Computed values

Task: estimate the r2SCAN-D4//ωB97X-D3(BJ) result for the gas-phase dissociative electron attachment e⁻ + HfMe → Hf + CH3⁻ (remark: not checked against measurements; an atom's spin-orbit lowering may be too small).
Answer: thermodynamic threshold (T = 0 K) 3.02 eV